Task: estimate the r²SCAN result for a (110)-oriented surface of Ti$_{3}$Se$_{4}$ (C2/m, #12) (6.7 Å film).
Answer: work function φ 4.74 eV

Q: What does r²SCAN give for a (101)-oriented surface of Mg$_{2}$NbPd$_{3}$ (P4/mmm, #123) (5.6 Å film)?
A: The work function φ is 3.79 eV.

Q: What does HISS give for a (010)-oriented surface of CaNi$_{2}$P$_{4}$ (Fddd, #70) (9.2 Å film)?
A: The work function φ is 4.16 eV.

Q: What does r²SCAN give for a (010)-oriented surface of V$_{3}$B$_{4}$ (Immm, #71) (4.5 Å film)?
A: The work function φ is 4.65 eV.

Q: What does r²SCAN give for a (100) surface slab of Sc$_{2}$Pt$_{2}$Ga (about 8 Å thick (on the ordered crystal's own axes), with In for the outermost Ga)?
A: The work function φ is 4.36 eV.

Task: estimate the GGA-PBEsol result for a (11$\bar{2}$0)-oriented surface of CaIrGaAl (R3m, #160) (12.8 Å film).
Answer: work function φ 4.10 eV

Task: estimate the vdW-DF2 result for a neutral Cu antisite on the S site in a sheet of Cu$_{2}$CrS$_{4}$ (28-atom cell) (remark: doubtful).
Answer: work function φ 5.20 eV

Task: estimate the vdW-DF2 result for a (10$\bar{1}$0)-oriented surface of Ru$_{3}$PtGa$_{4}$ (R$\bar{3}$m, #166) (4.9 Å film).
Answer: work function φ 4.76 eV

Q: What does GGA-PBEsol give for a (100)-oriented surface of SmOBr (P4/nmm, #129) (7.8 Å film)?
A: The work function φ is 5.10 eV.

Q: What does GGA-PBEsol give for a (10$\bar{1}$1)-oriented surface of IrRh$_{4}$ (R$\bar{3}$m, #166) (4.6 Å film)?
A: The work function φ is 5.23 eV.

Task: estimate the r²SCAN result for a (100) surface slab of AgIn (about 13 Å thick (on the ordered crystal's own axes), with Sn for the outermost In).
Answer: work function φ 4.22 eV

Q: What does vdW-DF-C09 give for a (010)-oriented surface of ZrMnGe (Pnma, #62) (7.4 Å film)?
A: The work function φ is 3.72 eV.